DFT results

compound, symmetry, system, functional, remark, result
porous OSG low-k dielectric (SiCOH) with Si:CH3 = 3:2 (represented by Si27C18O45H54), -, "reaction Si-O + HF → Si-F + H-O of one molecule with one Si-O bond, site selected as typical, Si–O distance 1.62 Å, first shell of 3 O and 1 C for the attacked Si and 2 Si for the leaving O, Si–O–Si = 141°", PBE0-D3(BJ) on r2SCAN+rVV10 geometries, the same calculation in r2SCAN+rVV10 missed its lab check on reaction energies; the glass is a bond-switching model, "reaction energy ΔE referenced to the isolated molecule and the bare glass, negative if favorable -0.08 eV"
Ir, Fm-3m, "free-standing 0.92 nm diameter [111] nanowire, 31 atoms per repeat, 300 K, current along the wire", RPBE on rescaled r2SCAN geometries, not checked against measurements; a lower magnetic state may have been missed; functionals differ widely on its moments, conductance in the ballistic limit (Fermi energy shifted by -0.2 eV) 7.27 G₀; conductance in the ballistic limit (Fermi energy shifted by -0.1 eV) 5.57 G₀; conductance in the ballistic limit (Fermi energy shifted by +0.1 eV) 7.58 G₀; conductance in the ballistic limit (Fermi energy shifted by +0.2 eV) 8.89 G₀
two-atom system of uncharged V and Se in free space, -, "pair potential normalized to the Coulomb repulsion of the bare nuclei, lowest electronic state obtained", scalar-relativistic r2SCAN, not checked against measurements, screening function at an interatomic distance of 0.25 Å 0.186; screening function at an interatomic distance of 0.3 Å 0.145; screening function at an interatomic distance of 0.35 Å 0.117; screening function at an interatomic distance of 0.4 Å 0.0928; screening function at an interatomic distance of 0.45 Å 0.0726; screening function at an interatomic distance of 0.5 Å 0.0578
amorphous In-Ga-Zn oxide (In:Ga:Zn = 2:1:1), -, "In atom (bonded to 5 O; to 6 O without the defect; 2.60 Å from the defect) at interstitial H (charge -1; as H on metal; nearest metals Zn at 1.7 Å, In at 1.9 Å, In at 2.6 Å, Zn at 2.7 Å and In at 3.0 Å)", HSE06 on r2SCAN geometries, "such values missed their lab check, which had only other elements; a learned potential made the glass; usually not the lowest form at this charge", ¹¹⁵In nuclear quadrupole coupling constant (C_Q) -272 MHz
"amorphous multicomponent oxide with In, Ga and Zn cations in a mole ratio of 1:3:6", -, "Zn atom (bonded to 4 O; 3.56 Å from the defect) at an O vacancy (charge +2; the missing O was bonded to 2 Ga and 2 Zn; nearest metals Zn at 2.4 Å, Ga at 2.4 Å, Zn at 2.5 Å, Ga at 3.0 Å and Zn at 3.1 Å)", r²SCAN, "not checked against measurements; a learned potential made the glass; without the cell's charged background, about 0.2 eV higher per unit of positive charge; with the core hole its sign may differ", "initial-state ΔBE(Zn 1s) vs. the Zn mean in the defect-free film -0.76 eV; Zn 1s BE shift (initial state only, same atom, defective minus pristine) 0.09 eV"
rock-salt YSe, Fm-3m, -, PBEsol + Boltzmann transport with electron-phonon scattering, the same calculation in r2SCAN missed its lab check; the lattice has imaginary phonons at 295 K in one or more functionals; the phonons aren't converged, phonon contribution to the electrical resistivity at 295 K 27.8 uOhm cm; EMFP at 295 K (ρλ product / phonon-limited resistivity) 3.75 nm
H2O on clean InAs(110), -, "not dissociated, surface concentration 0.64E14 cm-2", r2SCAN+rVV10, -, "Q_Bader(adsorbate), net -0.01 e; vacuum energy level shift on adsorption -0.05 eV"
loss of H⁺ from gas-phase IrH(CO)4⁺ leaving neutral Ir(CO)4, -, -, ωB97M-V//ωB97X-D3(BJ), not checked against measurements, dissociation energy D_0 8.58 eV
Ge(100)-(2×1):H with one H per dimer atom, -, "etch step (*Ge)GeF3 + H2O(g) → *GeH + GeF3(OH)(g) (H2O breaking the last Ge-Ge back bond; once the site has reacted with 2 HF), cell area 1.28 nm²", RPBE//r2SCAN+rVV10, r2SCAN+rVV10 missed its lab check on barriers, E_a (from the adsorbed state) 2.35 eV; E(TS) − E(separated reactants) 2.37 eV
a-HfO2 (6.7 OH/nm²), -, "reaction O-H* + Hf(NMe2)4 → O-Hf(NMe2)3* + HNMe2 (Hf(NMe2)4 = tetrakis(dimethylamido)hafnium) at a full inhibitor layer of bis(dimethylamino)dimethylsilane (bound by SiMe2(NMe2)2 + H* → SiC4H12N* + C2H7N; 1.7 per nm²), less one molecule per cell,, 1.19 nm² supercell, gas pressure 10 Pa", transition-state theory on ωB97M-V//r2SCAN+rVV10, not checked against measurements; one patch of a glass that a learned potential made; other bonds change too; with estimated vibrations, "log10(r_net / s⁻¹) per site at 150 °C, competing reactions neglected 4.1; log10(r_net / s⁻¹) per site at 250 °C, competing reactions neglected 4.1; log10(r_net / s⁻¹) per site at 350 °C, competing reactions neglected 4.0"
an extra Ru atom in amorphous Al2SiO5, -, "charge -1, Fermi level at mid-gap, mean over cells' lowest sites", HSE06 on r2SCAN geometries, not checked against measurements; a learned potential made the glass, solution energy relative to a free Ru atom -0.45 eV
half-monolayer (2×1) phase of O in triply coordinated sites on Mo(110), -, "O atom (in CHO2; bonded to C, and to Mo of the surface; accepting an H bond from O) of reacted HCOOH (split into CHO2 (on Mo) and H (on O)), adsorption density 0.89 nm⁻²", r2SCAN on r2SCAN+rVV10 geometries, other products may be lower, initial-state Bader charge of O (no core hole) -1.24 e; atoms-in-molecules (AIM) charge on O with the core vacancy present and its charge counted -0.76 e; Bader electrons gained by the adsorbate upon core-hole creation (overestimates the charge transfer) 0.61
gas-phase reaction Ru(C2H5)Cp(CO)2 + cyclo[OSiH2OSiH2] → Ru(OSiH2OSiH2CH2CH3)Cp(CO)2, -, second reactant: a molecular model of a siloxane ring of two Si; surface modeled: silica, ωB97M-V//ωB97X-D3(BJ), -, "transmission coefficient κ (Eckart tunneling, highest TS, 100 °C) 1; transmission coefficient κ (Eckart tunneling, highest TS, 200 °C) 1; transmission coefficient κ (Eckart tunneling, highest TS, 300 °C) 1; transmission coefficient κ (Eckart tunneling, highest TS, 400 °C) 1"
α-cristobalite SiO2(101) surface with 4.9 single silanol groups per nm², -, "surface O atom (bonded to H and Si, and to Zr of the adsorbate; 0.1 Å above the adsorbate-free surface's top heavy atom) beside the adsorbed product of the step O-H* + Zr(NMe2)4 → O-Zr(NMe2)3* + HNMe2, adsorption density 0.61 nm⁻²", PBEsol ΔSCF on r2SCAN+rVV10 geometries, "its lab check passed, but had no case like this; the product may have lower forms", "O 1s core-level binding energy (CLBE, from the surface's pre-adsorption vacuum level, aligned to one measured peak) 538.84 eV; O 1s CLS relative to the substrate component 0.90 eV"
surface reaction Al(N(CH3)2)2Cl(ads) → Al(N(CH3)2)2(ads) + Cl(ads) on Al3Sc(111) with mixed Al/Sc termination, -, -, r2SCAN+rVV10//rev-vdW-DF2, this method puts whole depositions too far uphill, "reaction energy E_rxn, non-interacting separate adsorbates 0.11 eV"
"initially bare anatase TiO2(101), after adsorbing 5.2 HCl per nm²", -, 1.16 nm² cell, HSE06//r2SCAN+rVV10, -, "energy of the highest occupied electronic state in the slab's upper half, with the vacuum level at zero -8.72 eV; lowest empty level of the top half of the slab, measured from vacuum -5.42 eV"